Calculated properties

According to DFT-PBEsol, a neutral vanadium vacancy defect (Va_V) in Zr2VCo3 [R-3m] (24-atom supercell, referenced to the pure elements) has a formation enthalpy of 2.3 eV.